Computed values

PBE0 predicts that the vacancy–Ca complex (V_O–Ca_Hf) in monoclinic HfO₂ (remark: at or just beyond a band edge in HSE06) has a (2-/3-) triple acceptor level above the valence band of 6.13 eV and a (2-/3-) triple acceptor level below the conduction band of 0.31 eV.
DFT-HSE06 gives interstitial H in Ba2ScO3F [I4mm] a (+/-) transition level above the valence band of 2.98 eV and a (+/-) transition level below the conduction band of 2.06 eV.